Simulation summary

Compound, Symmetry, Functional, Remark, Result, measured
YInF6, P4/mmm, PBEsol, -, shear modulus (Hill average) 31.94 GPa; Young's modulus (Hill average) 84.92 GPa; elastic constant C11 216.0 GPa; elastic constant C12 15.53 GPa; elastic constant C13 16.72 GPa, -
trigonal vanadium(II) bromide (VBr2), "P-3m1, no. 164", PET-OMat-S+D3(BJ) (machine-learned potential), not the ground state, shear modulus (Hill average) 17.60 GPa; Young's modulus (Hill average) 43.29 GPa; elastic constant C11 75.46 GPa; elastic constant C12 18.31 GPa; elastic constant C13 10.55 GPa; elastic constant C33 32.62 GPa, -
rhombohedral PbB2GeO6, "R-3, no. 148", SevenNet-0 (machine-learned potential), -, shear modulus (Hill average) 49.21 GPa; Young's modulus (Hill average) 129.3 GPa; elastic constant C11 253.0 GPa; elastic constant C12 85.70 GPa; elastic constant C13 82.56 GPa; elastic constant C33 116.7 GPa, -
monoclinic PtAgCu3, "Cm, no. 8", PET-OMat-S (machine-learned potential), -, shear modulus (Hill average) 34.69 GPa; Young's modulus (Hill average) 96.36 GPa; Poisson's ratio (Hill average) 0.389; longitudinal speed of sound in a polycrystal 4.008 km/s; transverse speed of sound in a polycrystal 1.710 km/s; elastic Debye temperature 239.8 K, -
tetragonal Na2TaNbO6, "P4/m, no. 83", SevenNet-l3i5 (machine-learned potential), -, shear modulus (Hill average) 97.41 GPa; Young's modulus (Hill average) 233.5 GPa; elastic constant C11 203.2 GPa; elastic constant C12 69.47 GPa; elastic constant C13 57.70 GPa; elastic constant C33 440.0 GPa, -
monoclinic indium monoselenide, "C2/m, no. 12", PET-OMat-S+D3(BJ) (machine-learned potential), -, shear modulus (Hill average) 11.93 GPa; Young's modulus (Hill average) 31.10 GPa; Poisson's ratio (Hill average) 0.304, -
Y2InPb5, I4/mmm, MACE-MPA-0 (machine-learned potential), -, shear modulus (Hill average) 14.54 GPa; Young's modulus (Hill average) 39.66 GPa; elastic constant C11 76.20 GPa; elastic constant C12 30.33 GPa; elastic constant C13 41.29 GPa; elastic constant C33 60.48 GPa, -
monoclinic Sc3GaAlN5, "Cm, no. 8", MACE-MPA-0 (machine-learned potential), -, shear modulus (Hill average) 114.1 GPa; Young's modulus (Hill average) 286.6 GPa; Poisson's ratio (Hill average) 0.256; longitudinal speed of sound in a polycrystal 8.560 km/s; transverse speed of sound in a polycrystal 4.905 km/s; elastic Debye temperature 739.5 K, -
cubic AgAl5Te8, "F-43m, no. 216", PET-MAD-S 1.6 (machine-learned potential), -, shear modulus (Hill average) 19.55 GPa; Young's modulus (Hill average) 52.46 GPa; elastic constant C11 66.90 GPa; elastic constant C12 49.30 GPa; elastic constant C44 33.10 GPa; Poisson's ratio (Hill average) 0.342, -
orthorhombic AuOH, "Fddd, no. 70", PBE, -, shear modulus (Hill average) 30.62 GPa; Young's modulus (Hill average) 83.65 GPa, -
triclinic SbAsV2O8, "P1, no. 1", PET-OMat-S (machine-learned potential), -, shear modulus (Hill average) 32.74 GPa; Young's modulus (Hill average) 81.27 GPa; Poisson's ratio (Hill average) 0.241; longitudinal speed of sound in a polycrystal 4.515 km/s; transverse speed of sound in a polycrystal 2.636 km/s; elastic Debye temperature 374.8 K, -
cubic carbon (C), "Fd-3m, no. 227", PBE, -, shear modulus (Hill average) 520.7 GPa; Young's modulus (Hill average) 1113 GPa; elastic constant C11 1053 GPa; elastic constant C12 119.0 GPa; elastic constant C44 560.0 GPa, "shear modulus 535 GPa (diamond, Voigt-Reuss-Hill average), Young's modulus 1140 GPa (diamond), C11 1076 GPa (diamond, 300 K), C12 125 GPa (diamond, 300 K), C44 577 GPa (diamond, 293 K)"